First-principles data

oxygen vacancy in amorphous indium–gallium oxide (In:Ga atomic ratio 1:5) (180-atom sample no. 1) was studied in DD-PBE0 (remark: a learned potential made the glass; not checked against measurements), where its transition level below conduction band (+2/0, between each charge's most stable site) equals 0.44 eV. Within PBEsol, Cr on Si's site in NiSi in Pnma is found to have a local magnetic moment of the Cr defect atom along the cell's of 2.94 μB. Within HSE06+rVV10 on r2SCAN+rVV10 geometries, single Au atom on freestanding graphene with an alternating N/O-substituted divacancy of 4 rim atoms (remark: the same calculation in r2SCAN+rVV10 missed its lab check) is found to have a binding energy (at its deepest site, against the free atom, positive if bound) of 0.61 eV, an energy relative to the free atom (at the transition state for passing through) of 0.27 eV, an energy relative to an adatom on the pristine sheet (at its deepest site) of -0.30 eV and an energy relative to an adatom on the pristine sheet (at the transition state for passing through) of 0.58 eV. Within a collision-limit estimate on CCSD(T)//PBE0-D3(BJ) with Lindemann falloff, the gas-phase reaction SiF2(CH3)2 → SiF2(CH2)(CH3) + H (remark: not checked against measurements) is found to have a log10 of an upper bound on the rate constant in s⁻¹ (300 °C, in 100 Pa of N2) of -21.4. the gas-phase ion-pair formation e⁻ + SiMe3(iPr) → SiMe3⁻ + iPr⁺ + e⁻ was studied in PBE0-D3(BJ)//ωB97X-D3(BJ) (remark: not checked against measurements), where its thermochemical threshold energy at 0 K equals 10.05 eV. Within HISS, the point defect As_O in alpha-quartz silica in P3₂21 (net spin 0 μB at charge +1 and 1 μB at charge 0) (remark: the spin is unsure; a lower state was found; such values missed their lab check) is found to have a relaxation energy (charge +1, from the geometry of charge 0) of 1.00 eV, a Huang Rhys factor (charge +1, from the geometry of charge 0) of 34, an effective phonon energy (charge +1, along the +1/0 configuration coordinate) of 21 meV, a relaxation energy (charge 0, from the geometry of charge +1) of 1.16 eV, a Huang Rhys factor (charge 0, from the geometry of charge +1) of 39 and an effective phonon energy (charge 0, along the +1/0 configuration coordinate) of 23 meV. The Si_Ga-Hᵢ complex in CuAu-I ordered InGaAs₂ in P4̄m2 (In and Ga in alternate (001) planes (the real alloy is mostly random), charge 0, Cs symmetry, local vibrational mode: the highest of 5, mainly a stretch of Si-H) was studied in PBEsol at r2SCAN's lattice, where its harmonic wavenumber (64-site cell, one k-point) equals 1827 cm-1. Within transition-state theory on r2SCAN+rVV10, one Ar atom in amorphous sp²-BN (at one cell's bottleneck, in a ring of 9 B and 9 N atoms, centred 2.13 Å from the nearest atom of the undisturbed glass, closest contact Ar to N 2.53 Å) (remark: not checked against measurements; the glass is a bond-switching model; bonds of the glass change; uncertain by an order of magnitude or more; a real film may be far more permeable) is found to have a log10 of the permeability in mol/(m s Pa) (that cell's, dilute gas, 25 °C) of -40.2, a log10 of the permeability in mol/(m s Pa) (that cell's, dilute gas, 200 °C) of -30.6 and a log10 of the permeability in mol/(m s Pa) (that cell's, dilute gas, 400 °C) of -25.7. Within r2SCAN, the 10 non-hydroxyl O atoms (those within 4 Å of the defect) at interstitial H (charge -1; as a hydroxyl; nearest metals Zn at 2.3 Å, Zn at 2.5 Å, In at 2.5 Å, In at 2.8 Å and Ga at 3.0 Å) in amorphous multicomponent oxide with In, Ga and Zn cations in a mole ratio of 3:1:1 (remark: not checked against measurements; a learned potential made the glass; metals trap two of the electrons, and in HSE06 such forms are almost never as stable as charge +1; includes a lasting rearrangement of the glass; without the cell's charged background, about 0.2 eV higher per unit of positive charge) is found to have a mean initial-state O 1s binding-energy shift (relative to the same atoms without the defect) of 0.07 eV. the CO(a) → C(a) + O(a) step on a Mo₅Si₃(110) slab with Si termination was studied in harmonic transition-state theory on rev-vdW-DF2 (remark: this method missed its lab check on barriers; the surface itself rearranges; a much lower path may exist), where its log10 of the forward rate constant in s⁻¹ (200 °C) equals -8.4, its log10 of the forward rate constant in s⁻¹ (300 °C) equals -4.9, its log10 of the forward rate constant in s⁻¹ (400 °C) equals -2.4, its log10 of the backward rate constant in s⁻¹ (300 °C, per site at unit coverages) equals -5.3 and its log10 of the reaction probability per collision from the gas (300 °C) equals -6.8. Within RPBE + Boltzmann transport, ZrNi₂Si₂ in I4/mmm (remark: the same calculation in r2SCAN missed its lab check) is found to have an electron mean free path at 295 K, as ρλ over the phonon-limited resistivity (along a) of 7.00 nm, an electron mean free path at 295 K, as ρλ over the phonon-limited resistivity (along c) of 7.94 nm, a current-weighted electron mean free path at 295 K (along a) of 7.92 nm and a current-weighted electron mean free path at 295 K (along c) of 8.71 nm. Ti3Ni4 in R-3 (r2SCAN structure) was studied in LAK, where its mean Fermi velocity equals 2.13 ×10⁵ m/s. the reaction RhCl(CO)(g) → RhCl(g) + CO(g) was studied in ωB97M-V//ωB97X-D3(BJ) (remark: not checked against measurements; a ground state's spin is unsure), where its bond dissociation energy at 0 K equals 1.70 eV. Within LAK ΔSCF on r2SCAN geometries, a Ga atom (neighbours O at 1.88, 1.95, 1.96 and 2.21 Å; H at 1.53 Å; nearest metal Ga at 3.05 Å; 1.53 Å from the defect) at an O vacancy holding two H (charge 0; as two H on metals; the missing O was bonded to 1 In and 2 Ga; nearest metals Ga at 2.1 Å, Ga at 2.4 Å, In at 2.5 Å, Ga at 2.9 Å and Ga at 3.3 Å) in amorphous multicomponent oxide with In, Ga and Zn cations in a mole ratio of 1:4:1 (remark: not checked against measurements; a learned potential made the glass) is found to have a core-level Ga 2p binding-energy shift (relative to its element's mean in the defect-free film) of -0.52 eV. SiH2(NHtBu)2 adsorbed on fluorinated α-Al2O3(0001), with 15.3 bridging F per nm² (coverage 0.73 per nm², intact) was studied in ωB97M-V//r2SCAN+rVV10 (remark: not checked against measurements), where its adsorption energy (negative if bound) equals -0.62 eV. a rearranged form of bare monoclinic HfO2(001), after replacing 0.9 O per nm² by S (1.05 nm² cell) was studied in r2SCAN+rVV10, where its mean Bader charge before the modification (surface Hf bonded to 1 S of the added atoms) equals 2.66 e, its mean Bader charge after the modification (surface Hf bonded to 1 S of the added atoms) equals 2.62 e, its mean length of the intact back bonds to O before the modification (surface Hf bonded to 1 S of the added atoms) equals 2.088 Å and its mean length of the intact back bonds to O after the modification (surface Hf bonded to 1 S of the added atoms) equals 2.081 Å. A Ga atom (neighbours O at 1.83, 1.85 and 1.85 Å; H at 1.71 Å; nearest metal In at 2.95 Å; 1.71 Å from the defect) at an O vacancy holding one H (charge +1; as H on metal; the missing O was bonded to 2 In, 1 Ga and 1 Zn; nearest metals Ga at 2.0 Å, In at 2.0 Å, In at 2.5 Å, Zn at 2.8 Å and Zn at 3.5 Å) in low-density non-crystalline InGaZnO₄ (mass density 4.75 g/cm³) was studied in r2SCAN ΔSCF (remark: not checked against measurements; a learned potential made the glass; without the cell's charged background, about 0.2 eV higher per unit of positive charge), where its core-level Ga 2p binding-energy shift (relative to its element's mean in the defect-free film) equals 0.51 eV. gaseous Ru(allyl)I(CO)3 (name: (allyl)tricarbonyliodoruthenium) was studied in ωB97M-V//ωB97X-D3(BJ) (remark: not checked against measurements), where its vertical ionization energy equals 8.18 eV, its adiabatic ionization energy equals 7.94 eV and its adiabatic electron affinity (the anion is rearranged) equals 1.16 eV. Within r2SCAN with HSE06 band edges, the point defect La_Nb in ferroelectric lithium niobate (remark: less sure for a partly filled d or f shell; an unsure finite-size correction; the host's gap is unsure) is found to have a transition level above valence band (+4/+2) of 1.14 eV and a transition level below conduction band (+4/+2) of 3.89 eV. Within HSE06, the point defect C_Ga in α-gallium nitride (remark: this method missed its lab check) is found to have a highest stable charge of 1 e and a lowest stable charge of 0.00 e. F-adsorbed InP(110) (θ = 4.1 F/nm², initially adsorbate-free surface) (1.47 nm² cell) was studied in r2SCAN+rVV10 (remark: a rebuilt layer, which a real surface needn't reach; this method missed its lab check on level shifts), where its shift of the vacuum level from the unmodified surface (against the potential deep in the slab) equals 0.05 eV. The point defect B_Si in 4H-silicon carbide in P6₃mc (4H polytype, charge -1, on the Si site with 4 C at 1.89 to 1.90 Å, atom: Si with 4 C at 1.88 to 1.91 Å, 3.0 Å from the defect) was studied in HSE06 ΔSCF on r2SCAN geometries (remark: such values missed their lab check; the frozen core may make Si's shifts 10 to 20% too large), where its core-level Si 2p binding-energy shift (relative to the same site in the perfect crystal) equals -0.50 eV and its core-level Si 2p binding-energy shift (relative to the mean over Si's sites in the perfect crystal) equals -0.48 eV. Within RPBE + dilute-defect thermodynamics, Hf_Al–Al_i defect pair in Al₃Hf in I4/mmm (lowest such form found, D022 structure) (remark: not checked against measurements) is found to have an effective (Arrhenius) formation energy at 300 °C (stoichiometric crystal) of 1.96 eV, an effective (Arrhenius) formation energy at 300 °C (0.2 at.% excess Al) of 3.43 eV and an effective (Arrhenius) formation energy at 300 °C (0.2 at.% excess Hf) of 1.23 eV. the aqueous-phase scission of the Si-C linkage by HF in the Si(OH)F₂-CH₃ cluster representing a low-κ SiCOH dielectric (3 further explicit waters, etchant at 1 mol/L, associative path) was studied in ωB97M-V/SMD//B3LYP-D4 (remark: this method missed its lab check), where its electronic energy of the reactant complex relative to the separated reactants equals -26.7 kJ/mol, its electronic energy of the first transition state relative to the separated reactants (Si-F forms and 2 H transfers) equals 11.5 kJ/mol, its electronic energy of the intermediate relative to the separated reactants (adduct) equals -32.7 kJ/mol, its electronic energy of the second transition state relative to the separated reactants (Si-C breaks and 2 H transfers) equals 93.8 kJ/mol and its electronic energy of the product complex relative to the separated reactants equals -115.8 kJ/mol. Within ωB97M-V/SMD//B3LYP-D4, aqueous-phase Si–O bond scission in the SiO₂ cluster model Si(OH)₂F-OSiH₃ by CH3COOH (3 further explicit waters, etchant at 1 mol/L, associative path) (remark: this method missed its lab check) is found to have an electronic energy of the product complex relative to the separated reactants of -12.7 kJ/mol. Cleavage along the (100) plane of IrAl in Pm3̄m (cut between atomic planes 1.50 Å apart, with Al outermost on one side and Ir on the other) was studied in r2SCAN (remark: not checked against measurements), where its relaxed work of separation (both faces together, in the 1×1 cell) equals 6.51 J/m², its rigid work of separation (both faces together, unrelaxed) equals 7.03 J/m², its peak traction (in rigid separation) equals 37.4 GPa, its opening at the peak traction equals 0.67 Å and its rigid work of separation per broken bond equals 0.65 eV. Within scalar-relativistic r2SCAN, an isolated pair of neutral Na and Bi atoms (lowest electronic state found) is found to have a highest occupied orbital energy (1.2 Å apart) of -4.74 eV, a highest occupied orbital energy (1.3 Å apart) of -4.57 eV, a highest occupied orbital energy (1.4 Å apart) of -4.44 eV, a highest occupied orbital energy (1.5 Å apart) of -4.34 eV, a highest occupied orbital energy (1.6 Å apart) of -4.27 eV and a highest occupied orbital energy (1.8 Å apart) of -3.94 eV. Hf₀.₅Zr₀.₅O₂ (polar orthorhombic, No. 29) doped with In and Ta on 12.5% and 12.5% of the cation sites respectively (stress-free, one quasi-random Hf12Zr12In4Ta4O64 cell, single domain, axis 1 the long one and 3 along the polarization as counted from fluorite) was studied in LDA (remark: not checked against measurements), where its piezoelectric constant e33 equals -1.73 C/m², its piezoelectric constant e31 equals -1.82 C/m², its piezoelectric constant e32 equals -1.52 C/m², its piezoelectric constant e15 equals -0.24 C/m² and its piezoelectric constant e24 equals 0.69 C/m². Within PBE0-D3(BJ), the gas-phase reaction SiCl3(Me-amd) → SiCl3 + Me-amd (Me-amd: N,N'-dimethylacetamidinato) (remark: not checked against measurements) is found to have a bond dissociation enthalpy at 298 K of 406.7 kJ/mol and a reaction entropy at 298 K and 1 bar of 200 J/(mol K). An O atom (neighbours Zn at 2.04 Å (which has 5 O), In at 2.10 Å (5 O), In at 2.15 Å (6 O); 3.18 Å from the defect) at an O vacancy (charge +1; the missing O was bonded to 2 In and 1 Zn; nearest metals Zn at 1.7 Å, In at 2.1 Å, In at 2.1 Å, Zn at 2.9 Å and Zn at 3.2 Å) in a-In-Zn-O (cation ratio In:Zn = 1:2) was studied in LAK on r2SCAN geometries (remark: a learned potential made the glass; this form is never the stable one in HSE06), where its net s spin on the atom (in its PAW sphere) equals 0.004 electrons and its net p spin on the atom (in its PAW sphere) equals 0.070 electrons. Within RPBE, a 5-atom Ni cluster on bare ZrN(100) (lowest form found, unreacted with the surface) (remark: the same calculation in r2SCAN+rVV10 missed its lab check) is found to have a binding energy per atom against isolated adatoms (positive if bound) of 0.67 eV, an energy to detach one atom as an isolated adatom of 1.07 eV, an energy per atom relative to the bulk metal of 0.72 eV, a binding energy per atom against free atoms (positive if bound) of 3.42 eV and an energy to split into adsorbed clusters of 3 and 2 atoms of 1.29 eV. the aqueous oxidation of the Si-H bond of Si(SiH3)(SnH3)(OH)-H (a cluster model of SiGeSn) by peracetic acid (3 further explicit waters, etchant at 1 mol/L, an alternative to the lowest path found, one-step oxidation) was studied in LC-ωPBE-D3(BJ)/SMD//B3LYP-D4 (remark: this method missed its lab check), where its Gibbs energy barrier at 25 °C (largest rise from the reactants or any minimum reached first) equals 149.1 kJ/mol.